First-principles data

At the PBE0-D3(BJ)/SMD//B3LYP-D4 level, hydrolytic cleavage of the gallium–nitrogen bond of the GaN model compound Ga(OH)2(H2O)-NHGa(OH)2(H2O) facilitated by aqueous NH3 (3 additional explicit water molecules, 1 M etchant, hydrolysis) (remark: this method missed its lab check; includes the metal's uptake of water; the metal may hold too few waters; forms with a further bridge, which can be much lower, were left out) shows a Gibbs energy of the reactant complex relative to the separated reactants (25 °C) of -33.1 kJ/mol, a Gibbs energy of the transition state relative to the separated reactants (Ga-N breaks, 25 °C) of 34.4 kJ/mol and a Gibbs energy of the product complex relative to the separated reactants (25 °C) of -41.6 kJ/mol. According to r2SCAN-D4/SMD//B3LYP-D4, the aqueous oxidation of the Si-Ge bond of SiH-Ge at a corner of a ten-atom cage cut from silicon and capped with H, as on a (111) face, with Si elsewhere (a cluster model of SiGe) by H2O2 (3 further explicit waters, etchant at 1 mol/L, multistep oxidation) (remark: this method missed its lab check) has a Gibbs energy of the reactant complex relative to the separated reactants (25 °C) of 28.9 kJ/mol, a Gibbs energy of the intermediate relative to the separated reactants (adduct, 25 °C) of 83.7 kJ/mol, a Gibbs energy of the second transition state relative to the separated reactants (Ge-O forms, Si-Ge breaks, O-O breaks and H transfer, 25 °C) of 90.7 kJ/mol and a Gibbs energy of the product complex relative to the separated reactants (25 °C) of -366.9 kJ/mol. According to LC-ωPBE-D3(BJ)/SMD//B3LYP-D4, Si-Cl cleavage by HF2⁻(aq) in SiCl2(OH)-Cl (3 additional explicit water molecules, 1 M etchant, associative mechanism) (remark: this method missed its lab check) has a Gibbs energy of the reactant complex relative to the separated reactants (25 °C) of 24.8 kJ/mol, a Gibbs energy of the first transition state relative to the separated reactants (Si-F forms and H transfer, 25 °C) of 40.7 kJ/mol, a Gibbs energy of the intermediate relative to the separated reactants (adduct, 25 °C) of -12.1 kJ/mol, a Gibbs energy of the second transition state relative to the separated reactants (Si-Cl breaks, 25 °C) of -3.6 kJ/mol and a Gibbs energy of the product complex relative to the separated reactants (25 °C) of -60.1 kJ/mol. According to r2SCAN-D4/SMD//B3LYP-D4, the aqueous cleavage of the Si-As bond of SiH2(OH)-AsH2 (a cluster model of arsenic-doped silicon) by water (3 further explicit waters, in pure water, direct path with no adduct) (remark: this method missed its lab check) has a Gibbs energy of the reactant complex relative to the separated reactants (25 °C) of 11.1 kJ/mol, a Gibbs energy of the first transition state relative to the separated reactants (Si-O forms, Si-As breaks and H transfer, 25 °C) of 72.1 kJ/mol, a Gibbs energy of the intermediate relative to the separated reactants (with the bond broken and a new group on the center, 25 °C) of 39.3 kJ/mol and a Gibbs energy of the product complex relative to the separated reactants (25 °C) of -56.4 kJ/mol. According to PBE0-D3(BJ)/SMD//B3LYP-D4, the cleavage of the Sn–O bond by aqueous HF2⁻ in the Sn(OH)3-OSn(OH)3 cluster model of SnO2 (no further explicit waters, etchant at 1 mol/L, a path on which the metal first binds the new group) (remark: this method missed its lab check; includes the metal's uptake of water; the metal may hold too few waters; with so few waters the separated reactants lie too high, so the etchant seems too reactive; forms with a further bridge, which can be much lower, were left out) has a Gibbs energy of the reactant complex relative to the separated reactants (25 °C) of -15.6 kJ/mol, a Gibbs energy of the first transition state relative to the separated reactants (Sn-F forms and H transfer, 25 °C) of -6.2 kJ/mol, a Gibbs energy of the intermediate relative to the separated reactants (with the bond whole and a new group other than water on the metal, 25 °C) of -52.8 kJ/mol, a Gibbs energy of the second transition state relative to the separated reactants (Sn-O breaks and H transfer, 25 °C) of 14.8 kJ/mol and a Gibbs energy of the product complex relative to the separated reactants (25 °C) of -66.4 kJ/mol. At the PBE0-D3(BJ)/SMD//B3LYP-D4 level, the Si-F cleavage reaction between the OH⁻ anion and halogen-etched silicon in aqueous media (cluster model: SiH2(SiH3)-F) (3 additional explicit water molecules, 1 M etchant, associative mechanism) (remark: this method missed its lab check) shows a Gibbs energy of the reactant complex relative to the separated reactants (25 °C) of 35.0 kJ/mol, a Gibbs energy of the intermediate relative to the separated reactants (adduct, 25 °C) of -13.7 kJ/mol, a Gibbs energy of the second transition state relative to the separated reactants (Si-F breaks, 25 °C) of -7.4 kJ/mol and a Gibbs energy of the product complex relative to the separated reactants (25 °C) of -32.6 kJ/mol. According to LC-ωPBE-D3(BJ)/SMD//B3LYP-D4, the Ge–O bond-breaking reaction in aqueous H2PO4⁻ etching of SiGe oxide, modeled by the Ge(OH)3-OSiH3 cluster (3 additional explicit water molecules, 1 M etchant, associative mechanism) (remark: this method missed its lab check) has a Gibbs energy of the reactant complex relative to the separated reactants (25 °C) of 7.6 kJ/mol, a Gibbs energy of the first transition state relative to the separated reactants (Ge-O forms, 25 °C) of 25.4 kJ/mol, a Gibbs energy of the intermediate relative to the separated reactants (adduct, 25 °C) of 12.4 kJ/mol, a Gibbs energy of the second transition state relative to the separated reactants (Ge-O breaks and H transfer, 25 °C) of 30.2 kJ/mol and a Gibbs energy of the product complex relative to the separated reactants (25 °C) of 10.2 kJ/mol. According to LC-ωPBE-D3(BJ)/SMD//B3LYP-D4, acid hydrolysis of the Si–N bond in the silicon nitride cluster model Si(NHSiH3)2(NH2)-NH2 by H3O⁺ in aqueous solution (3 additional explicit water molecules, 1 M etchant, associative mechanism) (remark: this method missed its lab check) has a Gibbs energy of the reactant complex relative to the separated reactants (25 °C) of -20.1 kJ/mol, a Gibbs energy of the first intermediate relative to the separated reactants (adduct, 25 °C) of -17.2 kJ/mol, a Gibbs energy of the second intermediate relative to the separated reactants (adduct, 25 °C) of -7.6 kJ/mol, a Gibbs energy of the third transition state relative to the separated reactants (2 H transfers, 25 °C) of -5.9 kJ/mol, a Gibbs energy of the third intermediate relative to the separated reactants (adduct, 25 °C) of -59.0 kJ/mol and a Gibbs energy of the fourth transition state relative to the separated reactants (Si-N breaks, 25 °C) of -43.0 kJ/mol. According to DLPNO-CCSD(T)/CBS//B3LYP-D4 plus ωB97M-V/SMD solvation, the aqueous cleavage of the Si-C bond of Si(OH)3-CH2OH (a cluster model of a low-k film, as made or after a plasma) by acid hydrolysis with H3O⁺ (3 further explicit waters, etchant at 1 mol/L, dissociative path) (remark: this method missed its lab check; probably too high, as the hydronium must stay beside the bond) has a Gibbs energy of the reactant complex relative to the separated reactants (25 °C) of 29.4 kJ/mol, a Gibbs energy of the first transition state relative to the separated reactants (Si-C breaks and H transfer, 25 °C) of 196.3 kJ/mol, a Gibbs energy of the intermediate relative to the separated reactants (with the bond broken and nothing in its place, 25 °C) of 123.1 kJ/mol and a Gibbs energy of the product complex relative to the separated reactants (25 °C) of -83.1 kJ/mol. According to r2SCAN-D4/SMD//B3LYP-D4, the aqueous cleavage of the Si-Ge bond of Si(OSiH3)3-GeH3 (a cluster model of SiGe under its native oxide) by water (extra explicit H2O: 3, medium: pure water, mechanism: associative) (remark: this method missed its lab check) has a Gibbs energy of the reactant complex relative to the separated reactants (25 °C) of 23.4 kJ/mol, a Gibbs energy of the first transition state relative to the separated reactants (Si-O forms, 25 °C) of 52.4 kJ/mol, a Gibbs energy of the first intermediate relative to the separated reactants (adduct, 25 °C) of 50.6 kJ/mol, a Gibbs energy of the second transition state relative to the separated reactants (Si-Ge breaks and H transfer, 25 °C) of 88.7 kJ/mol, a Gibbs energy of the second intermediate relative to the separated reactants (with the bond broken and a new group on the center, 25 °C) of 42.5 kJ/mol and a Gibbs energy of the product complex relative to the separated reactants (25 °C) of -82.9 kJ/mol. According to PBE0-D3(BJ)/SMD//B3LYP-D4, the cleavage of the Hf–O bond by aqueous OH⁻ in the Hf(OH)3-OHf(OH)3 cluster model of HfO2 (3 additional explicit water molecules, 1 M etchant, hydrolysis) (remark: this method missed its lab check; includes the metal's uptake of water; the metal may hold too few waters; forms with a further bridge, which can be much lower, were left out) has a Gibbs energy of the reactant complex relative to the separated reactants (25 °C) of -114.5 kJ/mol, a Gibbs energy of the transition state relative to the separated reactants (Hf-O breaks, 25 °C) of -65.9 kJ/mol and a Gibbs energy of the product complex relative to the separated reactants (25 °C) of -69.0 kJ/mol. According to ωB97M-V/C-PCM//B3LYP-D4, the aqueous cleavage of the Si-N bond of SiF3-N(SiH3)2 (a cluster model of silicon nitride) by NH2OH (by its O) (3 additional explicit water molecules, 1 M etchant, associative mechanism) (remark: this method missed its lab check) has a Gibbs energy of the reactant complex relative to the separated reactants (25 °C) of 32.4 kJ/mol, a Gibbs energy of the first transition state relative to the separated reactants (Si-O forms and H transfer, 25 °C) of 42.0 kJ/mol, a Gibbs energy of the first intermediate relative to the separated reactants (adduct, 25 °C) of -18.1 kJ/mol, a Gibbs energy of the second transition state relative to the separated reactants (2 H transfers, 25 °C) of 39.7 kJ/mol, a Gibbs energy of the second intermediate relative to the separated reactants (adduct, 25 °C) of 17.6 kJ/mol and a Gibbs energy of the third transition state relative to the separated reactants (Si-O forms, 25 °C) of 34.9 kJ/mol. According to DLPNO-CCSD(T)/CBS//B3LYP-D4 plus ωB97M-V/SMD solvation, Si-H cleavage by HF2⁻(aq) in SiF3-H (3 additional explicit water molecules, 1 M etchant, associative mechanism) (remark: this method missed its lab check) has a Gibbs energy of the reactant complex relative to the separated reactants (25 °C) of 32.0 kJ/mol, a Gibbs energy of the first intermediate relative to the separated reactants (adduct, 25 °C) of -18.1 kJ/mol, a Gibbs energy of the second transition state relative to the separated reactants (Si-F forms and 2 H transfers, 25 °C) of 6.4 kJ/mol, a Gibbs energy of the second intermediate relative to the separated reactants (adduct, 25 °C) of -2.0 kJ/mol, a Gibbs energy of the third transition state relative to the separated reactants (Si-H breaks and H transfer, 25 °C) of 9.6 kJ/mol and a Gibbs energy of the product complex relative to the separated reactants (25 °C) of -137.2 kJ/mol. According to r2SCAN-D4/SMD//B3LYP-D4, the aqueous cleavage of the B-O bond of B(OH)2-OSi(OH)3 (a cluster model of borosilicate glass) by H2PO4⁻ (3 further explicit waters, etchant at 1 mol/L, associative path) (remark: this method missed its lab check) has a Gibbs energy of the reactant complex relative to the separated reactants (25 °C) of -15.1 kJ/mol, a Gibbs energy of the first transition state relative to the separated reactants (B-O forms, 25 °C) of 12.9 kJ/mol, a Gibbs energy of the first intermediate relative to the separated reactants (adduct, 25 °C) of 2.0 kJ/mol, a Gibbs energy of the second intermediate relative to the separated reactants (adduct, 25 °C) of 26.1 kJ/mol and a Gibbs energy of the product complex relative to the separated reactants (25 °C) of -3.6 kJ/mol. At the LC-ωPBE-D3(BJ)/SMD//B3LYP-D4 level, the aqueous cleavage of the Si-O bond of Si(OH)-O at a corner of the cube Si8O12, whose other corners bear H (a cluster model of SiO2) by F⁻ (3 additional explicit water molecules, 1 M etchant, associative mechanism) (remark: this method missed its lab check) shows a Gibbs energy of the reactant complex relative to the separated reactants (25 °C) of 6.6 kJ/mol, a Gibbs energy of the first transition state relative to the separated reactants (Si-F forms, 25 °C) of 117.9 kJ/mol, a Gibbs energy of the intermediate relative to the separated reactants (adduct, 25 °C) of 7.2 kJ/mol, a Gibbs energy of the second transition state relative to the separated reactants (Si-O breaks, 25 °C) of 73.4 kJ/mol and a Gibbs energy of the product complex relative to the separated reactants (25 °C) of 30.4 kJ/mol. According to ωB97M-V/C-PCM//B3LYP-D4, the aqueous cleavage of the Si-O bond of Si(OH)3-OSO2OH (a cluster model of SiO2 in sulfuric acid) by water (helped by H3PO4) (3 additional explicit water molecules, 1 M etchant, associative mechanism) (remark: this method missed its lab check) has a Gibbs energy of the reactant complex relative to the separated reactants (25 °C) of -19.9 kJ/mol, a Gibbs energy of the first transition state relative to the separated reactants (Si-O forms, 25 °C) of 24.1 kJ/mol, a Gibbs energy of the intermediate relative to the separated reactants (adduct, 25 °C) of 11.1 kJ/mol, a Gibbs energy of the second transition state relative to the separated reactants (Si-O breaks and H transfer, 25 °C) of 4.3 kJ/mol and a Gibbs energy of the product complex relative to the separated reactants (25 °C) of -23.2 kJ/mol.